DFT results

I-42d CuBSe2(110) on R-3m RbLuSe2(10-14) | r2SCAN+rVV10 with HSE06 band edges | Ev(CuBSe2) - Ev(RbLuSe2) 0.127 eV | Ec(CuBSe2) - Ec(RbLuSe2) -0.183 eV